Computed values

Q: What does r²SCAN+rVV10 give for ZrNb3Al2C2 (11-20) (P3m1) (7.8 Å film)?
A: The specific surface energy is 2.74 J/m².

Q: What does HSE12s give for ZnMoF6 (11-20) (R-3) (5.2 Å film) (remark: doubtful: it includes the strain energy of another functional's geometry)?
A: The specific surface energy is 0.50 J/m².

Q: What does DFT-PBEsol give for ScNiP (001) (Pnma) (10.5 Å film)?
A: The specific surface energy is 2.18 J/m².

Task: estimate the DFT-PBEsol result for RuTlTeO6 (11-20) (P312) (7.9 Å film).
Answer: specific surface energy 0.47 J/m²